Computed values

At the DFT-PBEsol level, Sn on C's site in 3C-SiC in F-43m (charge +2, 2 unpaired electrons) (remark: rough, as its electronic state depends on the k-points) shows a minimum principal value of the onsite force-constant tensor Φ$_{ii}$ of the tin atom of 15.9 eV/Å², an on-site force constant of Sn along the intermediate principal axis of 15.9 eV/Å² and a Sn self-force constant along the stiffest principal axis of 23.3 eV/Å².